ωB97M-V/SMD//B3LYP-D4 gives the aqueous cleavage of the Si-C bond of Si(CH3)3-CH3 (a cluster model of a low-k organosilicate) by HF2⁻ (3 further explicit waters, etchant at 1 mol/L, direct path with no adduct) (remark: this method missed its lab check) a ΔG of the reactant complex vs. separated reactants (25 °C) of 30.4 kJ mol⁻¹, a Gibbs energy of the transition state relative to the separated reactants (Si-F forms, Si-C breaks and H transfer, 25 °C) of 171.3 kJ/mol and a ΔG_PC relative to isolated reactants (T = 25 °C) of -70.1 kJ mol⁻¹. r2SCAN-D4/SMD//B3LYP-D4 predicts that the Si(OH)2F-OSiH3 + HF2⁻ + NH4⁺ reaction (aqueous, Si-O cleavage, SiO2 cluster model) (3 more waters included explicitly, 1 mol dm⁻³ etchant with its components already associated, proceeds associatively) (remark: this method missed its lab check) has a ΔG of the reactant complex vs. separated reactants (25 °C) of -1.5 kJ mol⁻¹, a Gibbs free energy difference ΔG at 25 °C of transition state 1 (Si-F formation accompanied by H transfer) with respect to the sum of the isolated reactants of 26.9 kJ mol⁻¹, a G(adduct intermediate) − G(separated reactants) at 25 °C of 7.7 kJ mol⁻¹, a G(TS2) − G(separated reactants) for Si–O bond breaking with H transfer at 25 °C of 34.5 kJ mol⁻¹ and a ΔG_PC relative to isolated reactants (T = 25 °C) of -5.0 kJ mol⁻¹. ωB97M-V/SMD//B3LYP-D4 predicts that the aqueous cleavage of the Ga-O bond of Ga(OH)2(H2O)-OZn(OH)(H2O)2 (a cluster model of an oxide of In, Ga, Zn or Sn, such as IGZO or ITO) by HF2⁻ (3 further explicit waters, etchant at 1 mol/L, a path on which the metal first binds the new group) (remark: this method missed its lab check; includes the metal's uptake of water; the metal may hold too few waters; forms with a further bridge, which can be much lower, were left out) has a ΔG of the reactant complex vs. separated reactants (25 °C) of -20.1 kJ mol⁻¹, a Gibbs free energy of the first transition state (Ga-F bond formation) relative to the separated reactants at 25 °C of -4.1 kJ mol⁻¹, a ΔG of the intermediate vs. separated reactants (bond intact, new ligand other than H2O on the metal, 25 °C) of -13.6 kJ mol⁻¹, a G(TS2) − G(separated reactants) for the Ga–O bond-breaking step at 25 °C of 5.0 kJ mol⁻¹ and a ΔG_PC relative to isolated reactants (T = 25 °C) of -7.8 kJ mol⁻¹. ωB97M-V/C-PCM//B3LYP-D4 predicts that Ge–O bond cleavage in GeF3-OGe(OH)3 (a cluster model of GeO2) by HF together with H3O⁺ in aqueous solution (3 more waters included explicitly, 1 mol dm⁻³ etchant with its components already associated, proceeds associatively) (remark: this method missed its lab check) has a ΔG of the reactant complex vs. separated reactants (25 °C) of 56.7 kJ mol⁻¹, a ΔG(INT1, adduct) at 25 °C relative to separated reactants of 13.5 kJ mol⁻¹, a relative Gibbs energy of TS2 (Ge-F formation and H transfer, 25 °C, separated reactants = 0) of 42.1 kJ mol⁻¹, a Gibbs free energy of the second intermediate (adduct) relative to the separated reactants at 25 °C of -25.8 kJ mol⁻¹, a relative Gibbs energy of intermediate 3 (adduct, 25 °C, separated reactants = 0) of -12.8 kJ mol⁻¹ and a ΔG(TS4) vs. separated reactants (Ge-O breaks, H transfer, 25 °C) of 20.7 kJ mol⁻¹. PBE0-D3(BJ)/SMD//B3LYP-D4 predicts that the Sn-O bond-breaking step in wet etching of SnO2 (modeled by the Sn(OH)3-OSn(OH)3 cluster) by liquid water (1 further explicit water, in pure water, hydrolysis) (remark: this method missed its lab check; includes the metal's uptake of water; the metal may hold too few waters; forms with a further bridge, which can be much lower, were left out) has a ΔG of the reactant complex vs. separated reactants (25 °C) of -26.9 kJ mol⁻¹, a relative Gibbs free energy of the Sn–O cleavage TS at 25 °C (separated reactants = 0) of 0.5 kJ mol⁻¹ and a ΔG_PC relative to isolated reactants (T = 25 °C) of -4.2 kJ mol⁻¹. ωB97M-V/SMD//B3LYP-D4 gives the aqueous cleavage of the Ti-N bond of Ti(OH)3-NHTi(OH)3 (a cluster model of the oxidised surface of a nitride of Ti) by two HF (3 extra explicit H2O, [preassociated etchant] = 1 M, via initial coordination of the entering group to the metal) (remark: this method missed its lab check; includes the metal's uptake of water; the metal may hold too few waters; forms with a further bridge, which can be much lower, were left out) a ΔG of the reactant complex vs. separated reactants (25 °C) of -34.7 kJ mol⁻¹, a Gibbs free energy difference ΔG at 25 °C of transition state 1 (Ti-F formation accompanied by H transfer) with respect to the sum of the isolated reactants of -31.0 kJ mol⁻¹, a G(first intermediate) − G(separated reactants) at 25 °C (intermediate with the bond intact and a new non-water group on the metal) of -73.7 kJ mol⁻¹, a Gibbs free energy change ΔG on going from the separated reactants to the second TS (Ti–F bond formation) at 25 °C of -58.7 kJ mol⁻¹, a ΔG(separated reactants → Int2) at 25 °C, with the bond still intact and a new ligand other than water on the metal of -99.9 kJ mol⁻¹ and a ΔG_PC relative to isolated reactants (T = 25 °C) of -137.2 kJ mol⁻¹. ωB97M-V/SMD//B3LYP-D4 predicts that the aqueous cleavage of the Ge-Ge bond of GeH2(OH)-GeH3 (a cluster model of germanium) by OH⁻ (3 further explicit waters, etchant at 1 mol/L, associative path) (remark: this method missed its lab check) has a ΔG of the reactant complex vs. separated reactants (25 °C) of 16.4 kJ mol⁻¹, a Gibbs free energy difference ΔG at 25 °C of transition state 1 (Ge-O formation accompanied by H transfer) with respect to the sum of the isolated reactants of 39.8 kJ mol⁻¹, a ΔG(INT1, adduct) at 25 °C relative to separated reactants of 32.7 kJ mol⁻¹, a free energy of the second transition state (Ge–Ge bond breaking) with respect to the isolated reactants at 25 °C of 66.7 kJ mol⁻¹, a second-intermediate free energy referenced to the free reactants (bond broken, entering group bonded to the centre, 25 °C) of 51.2 kJ mol⁻¹ and a ΔG‡ for H transfer via TS3 measured from the separated reactants at 25 °C of 78.4 kJ mol⁻¹. ωB97M-V/C-PCM//B3LYP-D4 gives Si–N bond rupture upon HF attack on the silicon nitride model compound SiF3-NHSiH3 in aqueous media (3 additional explicit water molecules, 1 M etchant, associative mechanism) (remark: this method missed its lab check) a ΔG of the reactant complex vs. separated reactants (25 °C) of 31.7 kJ mol⁻¹, a ΔG‡(TS1) relative to separated reactants (Si–F formation + 2 H transfers, 25 °C) of 37.8 kJ mol⁻¹, a ΔG(INT1, adduct) at 25 °C relative to separated reactants of 13.0 kJ mol⁻¹, a Gibbs energy ΔG at 25 °C of transition state 2 (2 hydrogen transfers) referenced to infinitely separated reactants of 9.6 kJ mol⁻¹, a Gibbs free energy of the second intermediate (adduct) relative to the separated reactants at 25 °C of -21.3 kJ mol⁻¹ and a ΔG‡ for Si-O bond formation via TS3 measured from the separated reactants at 25 °C of -10.3 kJ mol⁻¹. PBE0-D3(BJ)/SMD//B3LYP-D4 predicts that the aqueous oxidation of the Ge-Si bond of Ge(SiH3)F2-SiH3 (a cluster model of SiGe) by H2O2 (3 further explicit waters, etchant at 1 mol/L, multistep oxidation) (remark: this method missed its lab check) has a ΔG of the reactant complex vs. separated reactants (25 °C) of 26.1 kJ mol⁻¹, a Gibbs energy of the first transition state relative to the separated reactants (Si-O forms, Ge-Si breaks and H transfer, 25 °C) of 52.6 kJ/mol, a free-energy change at 25 °C from the separated reactants to the intermediate with the bond broken and the site left vacant of 39.6 kJ mol⁻¹ and a Gibbs energy of the second transition state relative to the separated reactants (Ge-O forms, O-O breaks and H transfer, 25 °C) of 72.1 kJ/mol. r2SCAN-D4/SMD//B3LYP-D4 predicts that the reaction of Si(NHSiH3)3-NH2 (SiN cluster model) with liquid water to break the Si-N bond (in neat water with 3 additional explicit waters, associative route) (remark: this method missed its lab check) has a ΔG of the reactant complex vs. separated reactants (25 °C) of 13.1 kJ mol⁻¹, a Gibbs free energy of the first transition state (Si-O bond formation) relative to the separated reactants at 25 °C of 76.0 kJ mol⁻¹, a G(adduct intermediate) − G(separated reactants) at 25 °C of -1.9 kJ mol⁻¹ and a ΔG_PC relative to isolated reactants (T = 25 °C) of -47.9 kJ mol⁻¹. LC-ωPBE-D3(BJ)/SMD//B3LYP-D4 gives the aqueous cleavage of the Si-O bond of Si(OH)2F-OSiH3 (a cluster model of SiO2) by OH⁻ (3 further explicit waters, etchant at 1 mol/L, associative path) (remark: this method missed its lab check) a ΔG of the reactant complex vs. separated reactants (25 °C) of -22.3 kJ mol⁻¹, a ΔG‡(TS1) relative to separated reactants (Si–O formation + 2 H transfers, 25 °C) of 32.9 kJ mol⁻¹, a G(adduct intermediate) − G(separated reactants) at 25 °C of -24.2 kJ mol⁻¹, a G(TS2) − G(separated reactants) for the Si–O bond-breaking step at 25 °C of 12.6 kJ mol⁻¹ and a ΔG_PC relative to isolated reactants (T = 25 °C) of -18.7 kJ mol⁻¹. PBE0-D3(BJ)/SMD//B3LYP-D4 predicts that Si–C bond hydrolysis of the low-k SiCOH model cluster Si(OH)3-CH3 in liquid water (in neat water with 3 additional explicit waters, associative route) (remark: this method missed its lab check) has a ΔG of the reactant complex vs. separated reactants (25 °C) of 10.0 kJ mol⁻¹, a G(adduct intermediate) − G(separated reactants) at 25 °C of 109.6 kJ mol⁻¹, a ΔG of TS2 vs. separated reactants (Si–C cleavage + H transfer, 25 °C) of 201.1 kJ mol⁻¹ and a ΔG_PC relative to isolated reactants (T = 25 °C) of -71.3 kJ mol⁻¹.